r²SCAN+rVV10 shifted to the HSE06 gap predicts that C₄H₁₀BrNO (space group P2₁/c, monoclinic) has a RI (long-wavelength limit) of 1.65, a high-frequency dielectric constant of 2.71, a n(589 nm) of 1.67, a long-wavelength birefringence of 0.028, a 589 nm birefringence of 0.030 and an Abbe number of 49.
r²SCAN+rVV10 shifted to the HSE06 gap predicts that ZnAl₄S₇ (space group Pmn2₁, orthorhombic) has a RI (long-wavelength limit) of 2.06, a high-frequency dielectric constant of 4.23, a n(589 nm) of 2.12, a long-wavelength birefringence of 0.066, a 589 nm birefringence of 0.075 and an Abbe number of 24.
r²SCAN+U+rVV10 shifted to the HSE06 gap predicts that TlTi₂Cl₆ (space group C2/m, monoclinic) has a RI (long-wavelength limit) of 2.20, a high-frequency dielectric constant of 4.82, a n(589 nm) of 1.76, a long-wavelength birefringence of 0.796, a 589 nm birefringence of 0.645 and a threshold energy for direct absorption of 1 per micrometer of 0.99 eV.
r²SCAN+rVV10 shifted to the HSE06 gap predicts that Cs₃RbK₂H₆ (space group C2/m, monoclinic) has a RI (long-wavelength limit) of 1.67, a high-frequency dielectric constant of 2.78, a n(589 nm) of 1.72, a long-wavelength birefringence of 0.004, a 589 nm birefringence of 0.004 and an Abbe number of 16.